Calculated properties

Compound	Space group	Functional	Remark	Excess enthalpy over a mechanical mixture of C2/m IrTe2 and C2/m IrSe2 [meV per atom]
Ir3Te2Se4	Cm, No. 8	rSCAN	doubtful: it includes the strain energy of another functional's geometry	-5.182